First-principles data

## Al2 O3 in R-3c, corundum-type structure, in shear on (0001) along [2-1-10], other stresses relaxed
r²SCAN results
remark: not checked against measurements
engineering shear strain at peak shear stress: 17.5 %